Simulation summary

* SmBr3 (samarium bromide) (space group Cmcm, #63): r²SCAN+rVV10 Sm-projected mean phonon frequency 107 1/cm, Br-projected mean phonon frequency 116 1/cm
* Ba2CaGa2As4 (barium calcium gallium arsenide) (space group C2/m, #12): r²SCAN+rVV10 Ba-projected mean phonon frequency 79 1/cm, Ca-projected mean phonon frequency 176 1/cm, Ga-projected mean phonon frequency 151 1/cm, As-projected mean phonon frequency 142 1/cm
* Ca3PbH2 (calcium lead hydride) (space group Cmcm, #63): r2SCAN Ca-projected mean phonon frequency 160 1/cm, Pb-projected mean phonon frequency 62 1/cm, H-projected mean phonon frequency 972 1/cm
* perovskite GdVO3: r²SCAN+U Gd-projected mean phonon frequency 131 1/cm, V-projected mean phonon frequency 307 1/cm, O-projected mean phonon frequency 426 1/cm
* BaAl2Se4 (barium aluminum selenide) (space group Cccm, #66): r²SCAN+rVV10 Ba-projected mean phonon frequency 80 1/cm, Al-projected mean phonon frequency 316 1/cm, Se-projected mean phonon frequency 140 1/cm
* ScInTe3 (scandium indium telluride) (space group Cmc21, #36): r²SCAN+rVV10 Sc-projected mean phonon frequency 176 1/cm, In-projected mean phonon frequency 115 1/cm, Te-projected mean phonon frequency 98 1/cm
* LaMnSbO (space group P4/nmm, #129): r2SCAN La-projected mean phonon frequency 124 1/cm, Mn-projected mean phonon frequency 164 1/cm, Sb-projected mean phonon frequency 114 1/cm, O-projected mean phonon frequency 340 1/cm
* CrRhGeO6 (space group P42nm): r²SCAN+U average phonon wavenumber 429 1/cm, TD derived from the average phonon frequency 824 K, largest phonon DOS gap 54 1/cm, zero-point energy correction 79.8 meV per atom, specific isochoric heat capacity cv at T = 298 K 0.485 J/g·K